Calculated properties

Q: What does r²SCAN+rVV10 give for rhombohedral PaNd3K3S8 (space group R-3m)?
A: The conduction-band effective mass is 0.84 m₀.

Q: What does DFT (r2SCAN) give for orthorhombic ScAsTe (space group Pnma)?
A: The conduction-band effective mass is 0.40 m₀.

Task: estimate the DFT (r2SCAN) result for PbCuTe2O7 (space group Pbcm).
Answer: conduction-band effective mass 1.60 m₀

Task: estimate the DFT (r2SCAN) result for orthorhombic CdCa2O3 (space group Immm).
Answer: conduction-band effective mass 0.37 m₀

Q: What does r²SCAN+U+rVV10 give for tetragonal MnCs3Cl5 (space group I4/mcm)?
A: The conduction-band effective mass is 26.00 m₀.

Q: What does r²SCAN+U give for CaUO3 (space group Pmma)?
A: The conduction-band effective mass is 0.99 m₀.

Q: What does r²SCAN+U+rVV10 give for trigonal Cr3TeBr7 (space group P3m1)?
A: The conduction-band effective mass is 1.70 m₀.

Task: estimate the DFT (r2SCAN) result for tetragonal MnNdPO (space group P4/nmm).
Answer: conduction-band effective mass 4.00 m₀

Task: estimate the r²SCAN+rVV10 result for monoclinic PuBi2Tl3Te6 (space group C2/m).
Answer: conduction-band effective mass 10.00 m₀

Q: What does r²SCAN+rVV10 give for triclinic C7H11N3O2S (space group P-1)?
A: The conduction-band effective mass is 5.70 m₀.

Task: estimate the r²SCAN+rVV10 result for NbOIBr (space group C2).
Answer: conduction-band effective mass 0.89 m₀

Task: estimate the r²SCAN+rVV10 result for monoclinic C6H8Cl2N4 (space group C2/c).
Answer: conduction-band effective mass 21.00 m₀

Task: estimate the DFT (r2SCAN) result for orthorhombic Nd4O4Se3 (space group Amm2).
Answer: conduction-band effective mass 0.26 m₀

Q: What does r²SCAN+rVV10 give for monoclinic C12H10CoN2O6 (space group C2/c)?
A: The conduction-band effective mass is 6.90 m₀.

Q: What does DFT (r2SCAN) give for orthorhombic Sn2Ni2NbSc (space group Pmn21)?
A: The conduction-band effective mass is 0.80 m₀.

Task: estimate the r²SCAN+rVV10 result for C24H20N2O6 (space group P-1).
Answer: conduction-band effective mass 18.00 m₀

Task: estimate the DFT (r2SCAN) result for trigonal PbLi2K3F9 (space group P-3m1).
Answer: conduction-band effective mass 1.30 m₀

Q: What does r²SCAN+rVV10 give for orthorhombic Nd2LiCsSe4 (space group Cmcm)?
A: The conduction-band effective mass is 0.53 m₀.

Q: What does DFT (r2SCAN) give for rhombohedral GdLi2IO6 (space group R-3)?
A: The conduction-band effective mass is 0.93 m₀.

Task: estimate the DFT (r2SCAN) result for tetragonal LuAsO4 (lutetium orthoarsenate) (space group I41/amd).
Answer: conduction-band effective mass 0.44 m₀

Q: What does r²SCAN+rVV10 give for monoclinic C18H16FNO2 (space group P21)?
A: The conduction-band effective mass is 18.00 m₀.

Q: What does r²SCAN+rVV10 give for Cs2ZnI4 (space group Pnma)?
A: The conduction-band effective mass is 0.68 m₀.

Q: What does r²SCAN+rVV10 give for triclinic C15H12F2O2 (space group P-1)?
A: The conduction-band effective mass is 12.00 m₀.

Task: estimate the r²SCAN+rVV10 result for CsCdAsBr6 (space group P312).
Answer: conduction-band effective mass 2.20 m₀